Calculated properties

When Sc2GeP (Cmcm) is calculated with r2SCAN, the ħω_p is 3.00 eV, the rms Fermi velocity ⟨v_F²⟩^(1/2) is 4.59 ×10⁵ m/s, the electrical resistivity times electron MFP is 26.6 ×10⁻¹⁶ Ω m², the min. plasma freq. is 2.27 eV, the highest plasma frequency ω_p in any direction is 3.95 eV and the resistivity–mean free path product along the best axis is 14.6 ×10⁻¹⁶ Ω m².
When Tl3Cr2ZrSe6 (C2/m) is calculated with r²SCAN+rVV10, the ħω_p is 1.70 eV, the rms Fermi velocity ⟨v_F²⟩^(1/2) is 3.73 ×10⁵ m/s, the electrical resistivity times electron MFP is 67.8 ×10⁻¹⁶ Ω m², the min. plasma freq. is 1.34 eV, the highest plasma frequency ω_p in any direction is 1.89 eV and the resistivity–mean free path product along the best axis is 57.4 ×10⁻¹⁶ Ω m².
When GaNbTa6 (Pm-3, No. 200) is calculated with r2SCAN, the ħω_p is 3.24 eV, the rms Fermi velocity ⟨v_F²⟩^(1/2) is 3.26 ×10⁵ m/s and the electrical resistivity times electron MFP is 16.4 ×10⁻¹⁶ Ω m².
When CuIr2La4 (C2/m, No. 12) is calculated with r2SCAN, the ħω_p is 2.72 eV, the rms Fermi velocity ⟨v_F²⟩^(1/2) is 3.31 ×10⁵ m/s, the electrical resistivity times electron MFP is 23.4 ×10⁻¹⁶ Ω m², the min. plasma freq. is 2.48 eV, the highest plasma frequency ω_p in any direction is 3.04 eV and the resistivity–mean free path product along the best axis is 20.0 ×10⁻¹⁶ Ω m².
When Al2GaRuSc3Ge2 (Amm2, No. 38) is calculated with r2SCAN, the ħω_p is 2.01 eV, the rms Fermi velocity ⟨v_F²⟩^(1/2) is 3.42 ×10⁵ m/s, the electrical resistivity times electron MFP is 42.7 ×10⁻¹⁶ Ω m², the min. plasma freq. is 1.71 eV, the highest plasma frequency ω_p in any direction is 2.45 eV and the resistivity–mean free path product along the best axis is 29.2 ×10⁻¹⁶ Ω m².
We ran r2SCAN on Au5CuSi (P4/mmm, No. 123) and found that its ħω_p is 7.37 eV, its rms Fermi velocity ⟨v_F²⟩^(1/2) is 10.5 ×10⁵ m/s, its electrical resistivity times electron MFP is 9.99 ×10⁻¹⁶ Ω m², its min. plasma freq. is 7.16 eV, its highest plasma frequency ω_p in any direction is 7.47 eV and its resistivity–mean free path product along the best axis is 9.55 ×10⁻¹⁶ Ω m².
We ran r2SCAN on CuPd4Sr2Ge3 (P-4m2, No. 115) and found that its ħω_p is 4.63 eV, its rms Fermi velocity ⟨v_F²⟩^(1/2) is 5.86 ×10⁵ m/s, its electrical resistivity times electron MFP is 13.8 ×10⁻¹⁶ Ω m², its min. plasma freq. is 3.33 eV, its highest plasma frequency ω_p in any direction is 5.16 eV and its resistivity–mean free path product along the best axis is 11.1 ×10⁻¹⁶ Ω m².
We ran r2SCAN on PtPd5Mg6 (Cmmm, No. 65) and found that its ħω_p is 6.40 eV, its rms Fermi velocity ⟨v_F²⟩^(1/2) is 9.13 ×10⁵ m/s, its electrical resistivity times electron MFP is 11.7 ×10⁻¹⁶ Ω m², its min. plasma freq. is 5.12 eV, its highest plasma frequency ω_p in any direction is 7.04 eV and its resistivity–mean free path product along the best axis is 9.55 ×10⁻¹⁶ Ω m².
When Cu3Sr (P63/mmc, No. 194) is calculated with r2SCAN, the ħω_p is 5.13 eV, the rms Fermi velocity ⟨v_F²⟩^(1/2) is 7.16 ×10⁵ m/s, the electrical resistivity times electron MFP is 14.4 ×10⁻¹⁶ Ω m², the min. plasma freq. is 2.76 eV, the highest plasma frequency ω_p in any direction is 5.97 eV and the resistivity–mean free path product along the best axis is 11.1 ×10⁻¹⁶ Ω m².
We ran r2SCAN on BaIrIn (P21/c) and found that its ħω_p is 2.32 eV, its rms Fermi velocity ⟨v_F²⟩^(1/2) is 3.70 ×10⁵ m/s, its electrical resistivity times electron MFP is 36.6 ×10⁻¹⁶ Ω m², its min. plasma freq. is 1.68 eV, its highest plasma frequency ω_p in any direction is 2.94 eV and its resistivity–mean free path product along the best axis is 23.2 ×10⁻¹⁶ Ω m².
We ran r2SCAN on AgRuLa3 (P-1, No. 2) and found that its ħω_p is 2.11 eV, its rms Fermi velocity ⟨v_F²⟩^(1/2) is 2.59 ×10⁵ m/s, its electrical resistivity times electron MFP is 31.0 ×10⁻¹⁶ Ω m², its min. plasma freq. is 1.98 eV, its highest plasma frequency ω_p in any direction is 2.24 eV and its resistivity–mean free path product along the best axis is 28.0 ×10⁻¹⁶ Ω m².
We ran r2SCAN on SnTl3Ca4 (P4/mmm, No. 123) and found that its ħω_p is 5.98 eV, its rms Fermi velocity ⟨v_F²⟩^(1/2) is 9.34 ×10⁵ m/s, its electrical resistivity times electron MFP is 13.2 ×10⁻¹⁶ Ω m², its min. plasma freq. is 5.63 eV, its highest plasma frequency ω_p in any direction is 6.14 eV and its resistivity–mean free path product along the best axis is 12.5 ×10⁻¹⁶ Ω m².
When Y5Ir19Si12 (P-62m) is calculated with r2SCAN, the ħω_p is 2.03 eV, the rms Fermi velocity ⟨v_F²⟩^(1/2) is 3.12 ×10⁵ m/s, the electrical resistivity times electron MFP is 38.8 ×10⁻¹⁶ Ω m², the min. plasma freq. is 1.39 eV, the highest plasma frequency ω_p in any direction is 2.92 eV and the resistivity–mean free path product along the best axis is 18.6 ×10⁻¹⁶ Ω m².
When MgLa4 (I4/m, No. 87) is calculated with r2SCAN, the ħω_p is 3.42 eV, the rms Fermi velocity ⟨v_F²⟩^(1/2) is 3.57 ×10⁵ m/s, the electrical resistivity times electron MFP is 15.7 ×10⁻¹⁶ Ω m², the min. plasma freq. is 3.24 eV, the highest plasma frequency ω_p in any direction is 3.76 eV and the resistivity–mean free path product along the best axis is 13.1 ×10⁻¹⁶ Ω m².
We ran r2SCAN on Au5ZnIn (Cmcm) and found that its ħω_p is 6.86 eV, its rms Fermi velocity ⟨v_F²⟩^(1/2) is 11.6 ×10⁵ m/s, its electrical resistivity times electron MFP is 12.5 ×10⁻¹⁶ Ω m², its min. plasma freq. is 6.60 eV, its highest plasma frequency ω_p in any direction is 7.30 eV and its resistivity–mean free path product along the best axis is 11.4 ×10⁻¹⁶ Ω m².
We ran r2SCAN on Ir5CoSc6 (Cmmm, No. 65) and found that its ħω_p is 3.44 eV, its rms Fermi velocity ⟨v_F²⟩^(1/2) is 6.22 ×10⁵ m/s, its electrical resistivity times electron MFP is 27.8 ×10⁻¹⁶ Ω m², its min. plasma freq. is 3.39 eV, its highest plasma frequency ω_p in any direction is 3.52 eV and its resistivity–mean free path product along the best axis is 26.9 ×10⁻¹⁶ Ω m².